Calculations on a surface O atom (bonded to Hf, and to Si of the adsorbate; accepting an H bond from O; 0.1 Å above the adsorbate-free surface's top heavy atom) beside reacted SiMe2Cl2 (split into C2H6ClSi (on Hf and O) and Cl (on Hf)) on HfO2(-111) (monoclinic, hydroxylated, 2.3 terminal OH nm⁻² + 2.3 bridging OH nm⁻²) (adsorbate coverage of 0.76 per nm²) with HSE06 ΔSCF on r2SCAN+rVV10 geometries (remark: its lab check passed, but had no case like this; other products may be lower) yield a binding energy Eb of the oxygen 1s level with respect to the vacuum level of the surface without adsorbates (calibrated to one measured line) of 535.77 eV and an O 1s chemical shift referenced to the substrate's own O 1s line of 0.57 eV.